Simulation summary

* Hf3Ni4Ge4 (space group Immm), neutral Ge vacancy, site 4h at 0 0.2 0.5, Ge-rich: r²SCAN (remark: ends as Ni on Ge's site, 4.5 Å from a vacancy of Ni) net moment change 0.0 μ_B
* IrPb2AgO6 (space group #146), Mössbauer signal from 193Ir nuclei: r²SCAN nuclear quadrupole splitting of Ir -0.59 mm/s, Vzz at the Ir nucleus -3.85 ×10²¹ V/m², asymmetry parameter η of the Ir EFG tensor 0.00
* iridium ditelluride/1L molybdenum disulfide: r2SCAN+rVV10 with HSE06 band edges (remark: this method failed a lab check: a barrier's change between two contacts, against spectra) Ec − EF at the interface 0.734 eV, EF − Ev at the interface 1.343 eV
* Pd6WMg (space group #123): r²SCAN spectral width of the hyperbolic regime 0.00 eV
* PbTl3Cl5 (space group #76): r2SCAN+rVV10 and r2SCAN effective mass of the electron polaron 3.3 m_0
* silver(111)/1L platinum diselenide: r2SCAN+rVV10 vacuum level (VL) shift due to the added sheet 0.244 eV
* CoAs2 (space group P21/c): GW (G0W0@HSE06) calculated E_gap 0.44 eV [measured: band gap = 0.35 eV (thermal gap, approximate)]
* AuRhY3 (space group #14), Mössbauer signal from 197Au nuclei: r²SCAN nuclear quadrupole splitting of Au 2.28 mm/s, Vzz at the Au nucleus 20.4 ×10²¹ V/m², asymmetry parameter η of the Au EFG tensor 0.56